Calculated properties

a NbMo2(100) slab (space group Fmmm, No. 69) (6.3 Å thin film) was studied in r²SCAN (remark: doubtful: it includes the strain energy of another functional's geometry), where its surface energy σ equals 3.4 J/m2. Within PET-OMAD-S (machine-learned potential), a rhombohedral Sb(11-20) slab (space group R-3m, No. 166) (8.8 Å thin film) is found to have a surface energy σ of 0.4 J/m2. In experiments on Al (Fm-3m), the mean surface energy is 0.98 J/m² (crystal-vapor). an Al(311) slab (space group Fm-3m, No. 225) (3.6 Å thin film) was studied in r2SCAN+D3(BJ) (remark: doubtful: it includes the strain energy of another functional's geometry), where its surface energy σ equals 1.4 J/m2. a zinc-blende BP(110) slab (space group F-43m, No. 216) (16.1 Å thin film) was studied in PBE, where its surface energy σ equals 2.0 J/m2. a B1 BaSe(110) slab (6.9 Å thin film) was studied in MACE-MPA-0 (machine-learned potential), where its surface energy σ equals 0.6 J/m2. Within PET-MAD-S 1.6 (machine-learned potential), the (010) surface of HfTiSi4 (space group Amm2) (5.4 Å film) is found to have a surface energy σ of 2.2 J/m2. an orthorhombic perovskite YScO3(100) slab (5.7 Å thin film) was studied in PBE, where its surface energy σ equals 1.2 J/m2. an eta2-AlCu(100) slab (13.7 Å thin film) was studied in PBEsol, where its surface energy σ equals 1.6 J/m2. Within LDA, a ScZrGa2Ge2(010) slab (space group Amm2, No. 38) (9.7 Å thin film) (remark: doubtful: it includes the strain energy of another functional's geometry) is found to have a surface energy σ of 1.5 J/m2. The (11-20) surface of Pb3C2Ge (space group P3m1) (3.9 Å film) was studied in PBEsol, where its surface energy σ equals 0.4 J/m2. Within rev-vdW-DF2, a WMo3C4(100) slab (space group Imm2, No. 44) (7.2 Å thin film) (remark: doubtful: it includes the strain energy of another functional's geometry) is found to have a surface energy σ of 3.9 J/m2. The (010) surface of CuIn2 (space group C2/m) (8.6 Å film) was studied in PBE (remark: doubtful: it includes the strain energy of another functional's geometry), where its surface energy σ equals 0.4 J/m2. a MoFePt2(110) slab (space group P4/mmm, No. 123) (7.7 Å thin film) was studied in EAM (force field), where its surface energy σ equals 2.4 J/m2. a RhPt(11-20) slab (space group R-3m, No. 166) (9.5 Å thin film) was studied in PBE (remark: doubtful: it includes the strain energy of another functional's geometry), where its surface energy σ equals 2.1 J/m2. Within revPBE, the (11-20) surface of AlBAsSb (space group R3m) (3.9 Å film) (remark: doubtful: it includes the strain energy of another functional's geometry) is found to have a surface energy σ of 0.5 J/m2. a Ti2VMoN2(100) slab (space group Imm2, No. 44) (6.0 Å thin film) was studied in r²SCAN, where its surface energy σ equals 2.0 J/m2. Within PET-OMAD-S (machine-learned potential), a ScTlS2(11-20) slab (space group P63/mmc, No. 194) (3.8 Å thin film) is found to have a surface energy σ of 0.4 J/m2. The (0001) surface of hexagonal WSi2 (space group P6222) (8.8 Å film) was studied in r²SCAN, where its surface energy σ equals 2.0 J/m2. Within r²SCAN, a RuNiGeSi(100) slab (space group P21, No. 4) (14.0 Å thin film) is found to have a surface energy σ of 1.6 J/m2. The (100) surface of Li2Sn5 (space group P4/mbm) (10.2 Å film) was studied in r²SCAN (remark: doubtful: it includes the strain energy of another functional's geometry), where its surface energy σ equals 0.5 J/m2. a LaSO(110) slab (space group Cmce, No. 64) (5.4 Å thin film) was studied in MACE-MPA-0+D3(BJ) (machine-learned potential), where its surface energy σ equals 1.2 J/m2. Within PBEsol, a Nb2CN(010) slab (space group Pmmn, No. 59) (4.4 Å thin film) is found to have a surface energy σ of 1.6 J/m2. Within PBE, the (010) surface of NiAgAl2 (space group C2/m) (5.7 Å film) is found to have a surface energy σ of 1.2 J/m2. Within PBE, a MnP-type RuP(100) slab (5.5 Å thin film) (remark: doubtful: it includes the strain energy of another functional's geometry) is found to have a surface energy σ of 2.3 J/m2.